Formula  Space group  Method  Computed band gap E$_g$ [eV]
rhombohedral F6 K1 Rh1  No. 166  DFT-HSE06  2.05
orthorhombic CeCmZr$_2$O$_7$  No. 74  DFT-HSE06  2.93
Cs2Sc2ZrTe6  C2/m  r²SCAN+rVV10  0.65
triclinic Ba2 S5 Te2  No. 2  DFT-HSE06  1.14
La3Co7Al2  R-3m  DFT-r2SCAN  0.00
rhombohedral Cl1 F1 N2 Sr4  No. 166  DFT-r2SCAN  2.11
hexagonal LaP$_3$O$_9$·3H$_2$O  No. 174  DFT-HSE06  7.39
monoclinic Bi2 Li1 O6 Pt1  No. 14  DFT-r2SCAN  0.00
orthorhombic Co3 Cu1 S8 Sn2  No. 44  DFT-HSE06  0.00
cubic C1 In1 Rh3  No. 221  DFT-HSE06  0.00
RbAgCrTe3  P21/m  DFT-HSE06  0.00
monoclinic F11 Na1 Ti1 Zr2  No. 12  DFT-HSE06  1.76